Computed values

r2SCAN predicts that hexagonal In3MgLa5 (P6_3/mcm) has a magnetic moment of 0.00 Bohr magnetons per atom. r2SCAN gives hexagonal FeHfC (P-62m) a magnetic moment of 0.12 Bohr magnetons per atom.